r²SCAN predicts that a (110) slab of In2Ir3V (space group P4/mmm) (d_slab = 4.1 Å) has a surface energy of 1.72 J/m^2.

HISS gives the (110) surface of La2AgCu (space group P4/mmm) (10.5 Å film) (remark: doubtful: it includes the strain energy of another functional's geometry) a surface energy of 0.82 J/m^2.

PET-OMat-S (machine-learned potential) predicts that a (100) slab of NiPdFe (space group I4mm) (d_slab = 3.9 Å) has a surface energy of 2.00 J/m^2.

HSE06 predicts that a (100) slab of ScSrSb (space group P4/nmm) (d_slab = 4.5 Å) (remark: doubtful: it includes the strain energy of another functional's geometry) has a surface energy of 0.76 J/m^2.

LDA gives the (110) surface of MgZrPdAg (space group F-43m) (9.3 Å film) (remark: doubtful: it includes the strain energy of another functional's geometry) a surface energy of 1.53 J/m^2.

r²SCAN gives a (10-10) slab of InPtSr (space group P-62m) (d_slab = 13.1 Å) a surface energy of 0.82 J/m^2.

r²SCAN gives a (001) slab of Ni2Fe3Mn (space group C2/m) (d_slab = 10.4 Å) (remark: doubtful: it includes the strain energy of another functional's geometry) a surface energy of 1.90 J/m^2.

PET-OMat-S (machine-learned potential) predicts that a (110) slab of Fe5Sb4 (space group I4/m) (d_slab = 6.5 Å) has a surface energy of 0.37 J/m^2.

MACE-MPA-0 (machine-learned potential) predicts that a (100) slab of Rh3GeBi2 (space group Cmc21) (d_slab = 5.8 Å) has a surface energy of 0.59 J/m^2.

PET-OMAD-S (machine-learned potential) gives a (001) slab of AlLiH4 (space group I41/a) (d_slab = 7.8 Å) a surface energy of 0.24 J/m^2.

SevenNet-l3i5 (machine-learned potential) predicts that a (10-10) slab of GaNiPtSc (space group P63mc) (d_slab = 14.4 Å) has a surface energy of 1.68 J/m^2.

PET-OMAD-S (machine-learned potential) predicts that a (100) slab of SnInZn2Ba (space group P4/nmm) (d_slab = 4.6 Å) has a surface energy of 0.69 J/m^2.